Calculated properties

α-Al2O3 [R-3c], Sc on Al's site, neutral, 1e20 defects/cm³, averaged over directions by PBEsol (partly with r2SCAN force constants) + T-matrix and Boltzmann transport (remark: the same calculation in r2SCAN missed its lab check) => lattice thermal conductivity at 300 K with defect scattering from the mass difference only 35.1 W m-1 K-1, phonon thermal conductivity at 300 K with defect-induced force-constant changes but no mass difference 33.5 W m-1 K-1